Simulation summary

NiCu$_3$ intermetallic (P$\bar{6}$m2), (11$\bar{2}$0) facet, 7.5 Å film; r²SCAN (remark: doubtful: it includes the strain energy of another functional's geometry); surface energy: 1.97 J m⁻²
Ti2NbCN2 (I4mm), (110) surface, 4.3 Å film; WC (remark: doubtful: it includes the strain energy of another functional's geometry); surface energy: 1.75 J m⁻²
V5MoMn4 (P4/mmm), (101) surface, 8.5 Å film; MACE-MPA-0 (machine-learned potential); surface energy: 3.05 J m⁻²
TiV$_2$Ir intermetallic (Ama2), (1 1 0) facet, 5.9 Å film; PET-OMAD-S (machine-learned potential); surface energy: 2.90 J m⁻²
ordered Cd$_{0.8}$Zn$_{0.2}$Se$_{0.2}$Te$_{0.8}$ (I$\bar{4}$m2), (1 0 0) facet, 6.7 Å film; optPBE-vdW (remark: doubtful: it includes the strain energy of another functional's geometry); surface energy: 0.35 J m⁻²
strontium gold nitride (Sr$_4$Au$_2$N) (I4/mmm), (1 0 0) facet, 7.6 Å film; HSE06 (remark: doubtful: it includes the strain energy of another functional's geometry); surface energy: 0.46 J m⁻²
Ti$_2$FePt intermetallic (P4/mmm), (1 1 0) facet, 10.1 Å film; PBEsol; surface energy: 2.33 J m⁻²
ordered AlP$_{0.4}$As$_{0.6}$ (C2), (1 0 0) facet, 8.8 Å film; r²SCAN; surface energy: 1.67 J m⁻²
potassium thallium sulfide (KTlS) (P2$_1$/m), (1 0 0) facet, 16.7 Å film; PBEsol; surface energy: 0.19 J m⁻²
MgS (P42/mnm), (001) surface, 10.2 Å film; r²SCAN; surface energy: 0.71 J m⁻²
ordered InSe$_{0.5}$S$_{0.5}$ (Pmn2$_1$), (1 0 0) facet, 10.1 Å film; MACE-MPA-0 (machine-learned potential); surface energy: 0.45 J m⁻²
francium thallium chloride (FrTl$_2$Cl$_3$) (I4/mmm), (1 0 0) facet, 4.7 Å film; mBEEF (remark: doubtful: it includes the strain energy of another functional's geometry); surface energy: 0.14 J m⁻²
titanium nickel silicide (Ti$_2$Ni$_3$Si$_4$) (Cmce), (1 1 0) facet, 7.0 Å film; BEEF-vdW (remark: doubtful: it includes the strain energy of another functional's geometry); surface energy: 1.86 J m⁻²
lanthanum ruthenium germanide (LaRu$_2$Ge$_2$) (I4/mmm), (1 0 0) facet, 8.5 Å film; HSE06 (remark: doubtful: it includes the strain energy of another functional's geometry); surface energy: 2.01 J m⁻²
ordered Ge$_{0.5}$Si$_{0.5}$O$_2$ (P$\bar{4}$2$_1$m), (0 0 1) facet, 11.2 Å film; MACE-MPA-0 (machine-learned potential); surface energy: 2.42 J m⁻²
MnAl2 (Fddd), (010) surface, 7.9 Å film; PBEsol; surface energy: 2.26 J m⁻²